At the SevenNet-l3i5 (machine-learned potential) level, Bi$_2$RuFeO$_6$ (R3) shows a lowest optical phonon frequency at Γ (imaginary shown as negative) of 77.38 cm-1. According to SevenNet-l3i5 (machine-learned potential), LaScAl$_2$O$_6$ (I$\bar{4}$2m) has a lowest optical phonon frequency at Γ (imaginary shown as negative) of -196.2 cm-1. According to DFT-r2SCAN, NbFeSb (F-43m) (+2.25% shear strain between [001] and [110]) has a lowest optical phonon frequency at Γ (imaginary shown as negative) of 207.5 cm-1. According to DFT-PBEsol, MgSnCSe (R3m) (uniaxially strained by -2.4% along [11$\bar{2}$0], zero transverse strain) has a lowest optical phonon frequency at Γ (imaginary shown as negative) of 88.25 cm-1. According to PET-OMAD-S (machine-learned potential), Al$_5$PSb$_4$ (R3m) has a lowest optical phonon frequency at Γ (imaginary shown as negative) of 37.50 cm-1. According to MACE-MPA-0 (machine-learned potential), Li2Sc2SiGe3O12 (P1) has a lowest optical phonon frequency at Γ (imaginary shown as negative) of 74.93 cm-1. At the DFT-r2SCAN level, SnGeO$_4$ (Cmmm) ((010) biaxial strain, ε = +3%) shows a lowest optical phonon frequency at Γ (imaginary shown as negative) of 160.6 cm-1. At the PBE+D3(BJ) level, Se (selenium) (P3$_1$21) (+1.5% biaxial strain parallel to (0001), zero out-of-plane strain) shows a lowest optical phonon frequency at Γ (imaginary shown as negative) of 121.2 cm-1. According to MACE-MPA-0+D3(BJ) (machine-learned potential), A-type gadolinium oxide has a lowest optical phonon frequency at Γ (imaginary shown as negative) of 96.23 cm-1. At the MACE-MPA-0 (machine-learned potential) level, Ir$_2$Cu (I4/mmm) shows a lowest optical phonon frequency at Γ (imaginary shown as negative) of 123.7 cm-1. According to MACE-MPA-0 (machine-learned potential), a two-dimensional (2D) nanosheet of SnO (tin monoxide) has a lowest optical phonon frequency at Γ (imaginary shown as negative) of 78.00 cm-1. According to PET-OMAD-S (machine-learned potential), TiHfSiGe (Pmmm) has a lowest optical phonon frequency at Γ (imaginary shown as negative) of -49.86 cm-1.